DFT results

Compound & Space group & Case & Functional & Remark & Surface formation energy [J/m2] \\
\hline
tetragonal VGa$_{3}$(100) & I4/mmm & t$_{film}$ = 5.5 Å & PBEsol & - & 1.7 \\
orthorhombic Ag$_{2}$ClBr(100) & Fmm2 & t$_{film}$ = 11.2 Å & r2SCAN & - & 0.1 \\
tetragonal Au$_{2}$Cu(001) & I4/mmm & t$_{film}$ = 16.5 Å & HSE06 & doubtful: it includes the strain energy of another functional's geometry & 0.8 \\
monoclinic Y$_{6}$C$_{2}$PS$_{3}$(010) & C2/m & t$_{film}$ = 11.3 Å & r²SCAN+SOC & - & 1.9 \\
Mg6AuGa & I4/mmm & (100) surface, 9.8 Å film & PET-MAD-S 1.6 (machine-learned potential) & - & 0.7 \\
orthorhombic PbO(001) & P2$_{1}$2$_{1}$2$_{1}$ & t$_{film}$ = 13.0 Å & HSE06 & - & 0.2 \\
orthorhombic HfO$_{2}$(010) & Pmn2$_{1}$ & t$_{film}$ = 10.2 Å & PBEsol & - & 1.0 \\
MgY2Cu2 & P4/mbm & (100) surface, 7.6 Å film & HSE06 & doubtful: it includes the strain energy of another functional's geometry & 1.2 \\